DFT results

* Gd₂Mo₂O₇ (space group #88): r2SCAN+U (remark: not an altermagnet) spin polarisation of the current along its most favourable direction 0.00 %, maximum altermagnetic spin splitting 0.00 eV, average altermagnetic spin splitting 0.000 eV
* Nb₂VO₅ (space group #2): r2SCAN+U largest atom-resolved magnetic moment 2.08 μB, saturation magnetic polarisation Js 0.00 T, energy advantage of parallel spin alignment over the best alternative arrangement -32 meV per magnetic atom
* Na₃GaAs₂ (space group #72): DFT (r2SCAN) formation enthalpy -0.57 eV per atom
* AlVO₃ (space group #161), double counting: following, bands: pbesol, kelvin: 600: PBEsol+DMFT at 600 K, paramagnetic Eg (DMFT, paramagnetic) 1.1 eV, maximum persistent local magnetic moment along one axis in the paramagnetic state (DMFT) 1.96 μB, highest DMFT-calculated instantaneous local moment along the quantization axis 2.15 μB